Computed values

When the Sr$_2$MgNiIn$_6$(10$\bar{1}$0) surface [P$\bar{3}$m1, trigonal] (6.0 Å slab) is calculated with r2SCAN, the mean nearest-neighbour (NN) spacing is 2.808 angstrom, the height difference between the highest and lowest nuclei in the film is 4.685 angstrom and the minimum interatomic distance is 2.568 angstrom.

We ran PBEsol on the Ti$_5$Fe$_4$Rh(1 1 0) surface [P4/mmm, tetragonal] (6.2 Å slab) and found that its mean nearest-neighbour (NN) spacing is 2.476 angstrom, its height difference between the highest and lowest nuclei in the film is 4.315 angstrom and its minimum interatomic distance is 2.381 angstrom.

When a (100) film of Ca$_3$Mg$_2$Al$_7$ (ca. 14 Å thick, in the ordered crystal's own setting, outermost Al sites occupied by Cd) is calculated with PBEsol, the mean nearest-neighbour (NN) spacing is 2.877 angstrom.

We ran HSE06 on the (100) surface of Cd4HgSe5 [I-4m2] (8.6 Å film) and found that its mean nearest-neighbour (NN) spacing is 2.603 angstrom, its height difference between the highest and lowest nuclei in the film is 6.963 angstrom and its minimum interatomic distance is 2.591 angstrom.

When the ordered CuS$_{0.5}$Te$_{0.5}$(1 1 0) surface [I$\bar{4}$2d, tetragonal] (5.8 Å slab) is calculated with r2SCAN, the mean nearest-neighbour (NN) spacing is 2.288 angstrom, the height difference between the highest and lowest nuclei in the film is 4.384 angstrom and the minimum interatomic distance is 2.161 angstrom.

We ran r2SCAN on the LaCoBN(1 0 0) surface [P4/nmm, tetragonal] (16.6 Å slab) and found that its mean nearest-neighbour (NN) spacing is 1.884 angstrom, its height difference between the highest and lowest nuclei in the film is 14.83 angstrom and its minimum interatomic distance is 1.395 angstrom.

We ran r2SCAN on the BaPd$_2$Ge(11$\bar{2}$0) surface [P6$_3$/mmc, hexagonal] (6.6 Å slab) and found that its mean nearest-neighbour (NN) spacing is 2.681 angstrom, its height difference between the highest and lowest nuclei in the film is 4.856 angstrom and its minimum interatomic distance is 2.481 angstrom.

When the Ag$_4$CuS$_2$(0001) surface [R$\bar{3}$m, rhombohedral] (14.2 Å slab) is calculated with r2SCAN, the mean nearest-neighbour (NN) spacing is 2.487 angstrom, the height difference between the highest and lowest nuclei in the film is 11.74 angstrom and the minimum interatomic distance is 2.243 angstrom.

We ran r2SCAN on the Mg$_4$Pt$_2$InAl(11$\bar{2}$0) surface [P$\bar{6}$m2, hexagonal] (9.0 Å slab) and found that its mean nearest-neighbour (NN) spacing is 2.663 angstrom, its height difference between the highest and lowest nuclei in the film is 8.191 angstrom and its minimum interatomic distance is 2.421 angstrom.

When a (110) film of Ti$_4$RhAg (around 8 angstroms thick, outermost rhodium swapped out for iridium) is calculated with PBEsol, the mean nearest-neighbour (NN) spacing is 2.653 angstrom, the out-of-plane distance between the outermost atoms is 6.449 angstrom and the substituent–host NN distance in the slab is 2.551 angstrom.

We ran r2SCAN on the HfZr$_4$Zn(1 1 0) surface [P4/mmm, tetragonal] (8.9 Å slab) and found that its mean nearest-neighbour (NN) spacing is 2.942 angstrom, its height difference between the highest and lowest nuclei in the film is 7.034 angstrom and its minimum interatomic distance is 2.846 angstrom.

When the (110) surface of Mg3RhCu2 [P4/mmm] (6.6 Å film) is calculated with r2SCAN, the mean nearest-neighbour (NN) spacing is 2.633 angstrom, the height difference between the highest and lowest nuclei in the film is 4.580 angstrom and the minimum interatomic distance is 2.576 angstrom.

We ran PBEsol on the CrCo$_5$(0 1 0) surface [Amm2, orthorhombic] (6.1 Å slab) (remark: doubtful) and found that its mean nearest-neighbour (NN) spacing is 2.366 angstrom, its height difference between the highest and lowest nuclei in the film is 4.845 angstrom and its minimum interatomic distance is 2.294 angstrom.

We ran r2SCAN on the (001) surface of Pd2In [Pnma] (8.2 Å film) and found that its mean nearest-neighbour (NN) spacing is 2.705 angstrom, its height difference between the highest and lowest nuclei in the film is 6.735 angstrom and its minimum interatomic distance is 2.607 angstrom.

We ran r2SCAN on the Ni$_5$Ga$_6$(0 0 1) surface [Immm, orthorhombic] (5.9 Å slab) and found that its mean nearest-neighbour (NN) spacing is 2.436 angstrom, its height difference between the highest and lowest nuclei in the film is 4.249 angstrom and its minimum interatomic distance is 2.384 angstrom.

We ran HSE06 on the ordered ZnSe$_{0.2}$Te$_{0.8}$(1 0 0) surface [I$\bar{4}$m2, tetragonal] (8.5 Å slab) and found that its mean nearest-neighbour (NN) spacing is 2.557 angstrom, its height difference between the highest and lowest nuclei in the film is 7.096 angstrom and its minimum interatomic distance is 2.414 angstrom.